First-principles data

CaFeO2 (P-421m) by r2SCAN+U → bulk modulus 113 GPa
BeOsKH7 (P4_122) by r2SCAN → volume 11.0 Å³/atom
VTa3 (Pm-3n) by r2SCAN → density 14.17 g/cm³, energy above competing phases 78 meV/atom, cohesive energy 7.11 eV/atom, states at Fermi level 0.41 per eV per atom
MnS (Ibam) by r2SCAN → density 3.30 g/cm³, cohesive energy 4.10 eV/atom; vs measured: MnS (cubic, Fm-3m): density 3.99 g/cm³ (theoretical density); MnS (phase not stated): cohesive energy 185 kcal/mol (four-coordinate structure)